β-Si₃N₄(0001) termination carrying 6.0 NH₂ + 6.0 NH per nm², surface N atom (bonded to H and Si, and to Ti of the adsorbate; donating an H bond to N; 0.1 Å above the adsorbate-free surface's top heavy atom) beside the adsorbed product of the step N-H* + Ti(NMe2)4 → N-Ti(NMe2)3* + HNMe2, adsorbed at an areal density of 0.67/nm² / r2SCAN ΔSCF on r2SCAN+rVV10 geometries (remark: its lab check passed, but had no case like this; the product may have lower forms) / core-level N 1s binding energy (from the vacuum level of the adsorbate-free surface, calibrated to one measured line) 400.55 eV / core-level N 1s binding-energy shift (relative to the substrate's own line) 0.13 eV / initial-state part of the N 1s shift (relative to the substrate's own line) 0.25 eV / final-state (screening) part of the N 1s shift (relative to the substrate's own line) -0.12 eV
amorphous Al2O3 with 7.2 OH per nm², N atom (in NH2; bonded to 2 H, and to O of the surface; accepting an H bond from O) of reacted NH (turned into NH2 (with H from the slab, on O)), coverage 0.90 per nm² / r2SCAN ΔSCF on r2SCAN+rVV10 geometries (remark: one small patch, and a learned potential made the glass; the surface is metastable, as it has a lower form; other products may be lower) / core-level N 1s binding energy (from the vacuum level of the adsorbate-free surface, calibrated to one measured line) 405.97 eV
amorphous InGaZnO4 with 6.9 OH per nm², N atom (bonded to 3 Si; accepting an H bond from O) of intact adsorbed trisilylamine, coverage 0.86 per nm² / HSE06 ΔSCF on r2SCAN+rVV10 geometries (remark: its lab check passed, but had no case like this; one small patch, and a learned potential made the glass; the surface is metastable, as it has a lower form; at best metastable, as a reacted form is lower) / core-level N 1s binding energy (from the vacuum level of the adsorbate-free surface, calibrated to one measured line) 402.27 eV
bare NiAl(110), N atom (bonded to 2 C and Hf, and to Al of the surface) of intact adsorbed HfCp(NMe2)3, coverage 1.08 per nm² / RPBE ΔSCF on r2SCAN+rVV10 geometries (remark: its lab check passed, but had no case like this; the hole is probably overscreened in this small cell) / core-level N 1s binding energy (from the Fermi level, calibrated to one measured line) 398.84 eV
H–Si(100)(2×1) with one Si–H bond per dimer atom, N atom (in C10H24MoN3; bonded to 2 C and Mo) of the adsorbed product of the step Si-H* + Mo(NtBu)2(NMe2)2 → Si-Mo(NtBu)2(NMe2)* + HNMe2, adsorbed at an areal density of 0.85/nm² / PBEsol ΔSCF on r2SCAN+rVV10 geometries (remark: its lab check passed, but had no case like this; the product may have lower forms) / core-level N 1s binding energy (from the vacuum level of the adsorbate-free surface, calibrated to one measured line) 403.37 eV
bare Ir(111), N atom (bonded to 2 C and Ti) of intact adsorbed Ti(NMe2)4, coverage 0.98 per nm² / RPBE ΔSCF on r2SCAN+rVV10 geometries (remark: its lab check passed, but had no case like this; the hole is probably overscreened in this small cell; a charge-transfer final state, so the main line may lie higher) / core-level N 1s binding energy (from the Fermi level, calibrated to one measured line) 397.70 eV
gaseous (tert-butylimido)tris(diethylamido)niobium (Nb(NtBu)(NEt2)3), N atom (bonded to 2 C and Nb; one of 3 alike), isolated molecule / RPBE ΔSCF on r2SCAN+rVV10 geometries (remark: its lab check passed, but lacked some of these elements) / core-level N 1s binding energy (from the vacuum level, calibrated to one measured line) 402.52 eV / core-level N 1s binding-energy shift (relative to N bonded to 3 H in gaseous NH3) -3.00 eV
dehydrated a-SiO₂ (strained, exposed Si sites, 1.4 free OH nm⁻²), N atom (in C4H10N; bonded to 2 C, and to Si of the surface) of reacted SiH2(NEt2)2 (split into C4H12NSi (on O) and C4H10N (on Si)), adsorbed at an areal density of 0.69/nm² / PBEsol ΔSCF on r2SCAN+rVV10 geometries (remark: its lab check passed, but had no case like this; one small patch, and a learned potential made the glass; the surface is metastable, as it has a lower form; other products may be lower) / core-level N 1s binding energy (from the vacuum level of the adsorbate-free surface, calibrated to one measured line) 404.03 eV
uncovered (0001) face of ruthenium, N atom (bonded to 3 C, and to Ru of the surface; one of 2 alike) of intact adsorbed 1,3-dimethylimidazol-2-ylidene, adsorbed at an areal density of 0.99/nm² / r2SCAN ΔSCF on r2SCAN+rVV10 geometries (remark: its lab check passed, but had no case like this) / core-level N 1s binding energy (from the Fermi level, calibrated to one measured line) 400.18 eV
uncovered (110) face of tungsten, N atom (in C2H6N; bonded to 2 C, and to 2 W of the surface; one of 2 alike) of reacted Sn(NMe2)4 (split into C4H12N2Sn (on W) and 2 × C2H6N (on W)), adsorbed at an areal density of 0.88/nm² / r2SCAN ΔSCF on r2SCAN+rVV10 geometries (remark: its lab check passed, but had no case like this; other products may be lower) / core-level N 1s binding energy (from the Fermi level, calibrated to one measured line) 398.54 eV
gaseous ethylenediamine, N atom (bonded to 2 H and C; N-C 1.47 Å), isolated gas-phase molecule / PBEsol ΔSCF on r2SCAN+rVV10 geometries / core-level N 1s binding energy (from the vacuum level, calibrated to one measured line) 405.02 eV / core-level N 1s binding-energy shift (relative to N bonded to 3 H in gaseous NH3) -0.50 eV
clean TiN(100), N atom (bonded to 3 F, and to Ti of the surface) of intact adsorbed NF3, adsorbed at an areal density of 0.86/nm² / RPBE ΔSCF on r2SCAN+rVV10 geometries (remark: its lab check passed, but had no case like this; at best metastable, as a reacted form is lower) / core-level N 1s binding energy (from the Fermi level, calibrated to one measured line) 404.73 eV / core-level N 1s binding-energy shift (relative to the substrate's own line) 7.51 eV
a-HfO₂ functionalized with OH at 6.7 groups/nm², N atom (bonded to H, N and C; donating an H bond to O) of intact adsorbed benzotriazole, adsorbed at an areal density of 0.84/nm² / HSE06 ΔSCF on r2SCAN+rVV10 geometries (remark: its lab check passed, but had no case like this; one small patch, and a learned potential made the glass) / core-level N 1s binding energy (from the vacuum level of the adsorbate-free surface, calibrated to one measured line) 405.83 eV
gaseous 1-dimethylamino-2-propanol (Hdmap), N atom (bonded to 3 C), isolated gas-phase molecule / r2SCAN ΔSCF on r2SCAN+rVV10 geometries / core-level N 1s binding energy (from the vacuum level, calibrated to one measured line) 404.95 eV / core-level N 1s binding-energy shift (relative to N bonded to 3 H in gaseous NH3) -0.57 eV / initial-state part of the N 1s shift (relative to N bonded to 3 H in gaseous NH3) 0.89 eV / final-state (screening) part of the N 1s shift (relative to N bonded to 3 H in gaseous NH3) -1.46 eV
bare AlN(10-10), surface N atom (bonded to 3 Al, and to Hf of the adsorbate; level with the adsorbate-free surface's top heavy atom) beside the adsorbed product of the step Hf(NMe2)4 → Hf(NMe2)3* + NMe2*, coverage 1.08 per nm² / r2SCAN ΔSCF on r2SCAN+rVV10 geometries (remark: its lab check passed, but had no case like this; the product may have lower forms) / core-level N 1s binding energy (from the vacuum level of the adsorbate-free surface, calibrated to one measured line) 400.90 eV / core-level N 1s binding-energy shift (relative to the substrate's own line) -0.21 eV / initial-state part of the N 1s shift (relative to the substrate's own line) -0.08 eV / final-state (screening) part of the N 1s shift (relative to the substrate's own line) -0.13 eV
clean MgO(100), N atom (bonded to 2 C and Zr) of intact adsorbed Zr(NEtMe)4, adsorbed at an areal density of 0.71/nm² / PBEsol ΔSCF on r2SCAN+rVV10 geometries (remark: its lab check passed, but had no case like this) / core-level N 1s binding energy (from the vacuum level of the adsorbate-free surface, calibrated to one measured line) 401.93 eV
uncovered (111) face of rhodium, N atom (bonded to 2 H and N, and to Rh of the surface; one of 2 alike) of intact adsorbed N2H4, adsorbed at an areal density of 1.01/nm² / r2SCAN ΔSCF on r2SCAN+rVV10 geometries / core-level N 1s binding energy (from the Fermi level, calibrated to one measured line) 401.16 eV
bare cubic TaN(100), distorted, surface N atom (bonded to 5 Ta, and to Mo of the adsorbate; 0.6 Å below the adsorbate-free surface's top heavy atom) beside intact adsorbed MoO2Cl2, coverage 0.65 per nm² / RPBE ΔSCF on r2SCAN+rVV10 geometries (remark: its lab check passed, but had no case like this; the thin slab distorts; the surface is metastable, as it has a lower form; the slab is probably too thin, so it may be 0.4 eV off) / core-level N 1s binding energy (from the Fermi level, calibrated to one measured line) 398.04 eV / core-level N 1s binding-energy shift (relative to the substrate's own line) -0.41 eV
CoSi₂(111) (bare, Si-Co-Si termination), N atom (bonded to 2 C, and to Si of the surface) of intact adsorbed pyridine, adsorbed at an areal density of 0.91/nm² / r2SCAN ΔSCF on r2SCAN+rVV10 geometries (remark: its lab check passed, but had no case like this) / core-level N 1s binding energy (from the Fermi level, calibrated to one measured line) 399.75 eV
hydroxylated m-ZrO₂(1̄11) slab with 4.5 bridge-bonded OH per nm² of surface, N atom (in C6H18N3Zr; bonded to 2 C and Zr) of the adsorbed product of the step O-H* + Zr(NMe2)4 → O-Zr(NMe2)3* + HNMe2, adsorbed at an areal density of 0.75/nm² / r2SCAN ΔSCF on r2SCAN+rVV10 geometries (remark: its lab check passed, but had no case like this; the product may have lower forms) / core-level N 1s binding energy (from the vacuum level of the adsorbate-free surface, calibrated to one measured line) 402.27 eV
orthorhombic Hf₀.₅Zr₀.₅O₂ sandwiched between two TiN(111) electrodes with 5.6 extra O/nm², N atom (bonded to 6 Ti at 2.08 to 2.15 Å; 3.0 Å from the defect's centre; 1.1 Å into the electrode from the electrode's outer plane that the polarization points away from) at an O vacancy (1.3 Å outside the electrode's outer plane that the polarization points away from) in a stack / r2SCAN ΔSCF (remark: atoms' shifts narrowly missed their lab check; one small model of the interface; the oxide has a head-to-head domain wall) / core-level N 1s binding energy (from the Fermi level, calibrated to one measured line) 397.47 eV / core-level N 1s binding-energy shift (relative to the mean line inside the electrode without the defect) 0.50 eV